Task: estimate the r²SCAN+rVV10 result for the reaction CoCp(CO)2 → Co(C5H5)(CO)* + CO* (dissociative adsorption) on Cu(100) clean surface (cell cross-section 1.01 nm² parallel to the surface) (remark: a structure isn't fully relaxed).
Answer: transition-state interatomic distance of the Co–C bond broken in the reaction 2.32 Å and ν_i(TS), lower bound 206 cm⁻¹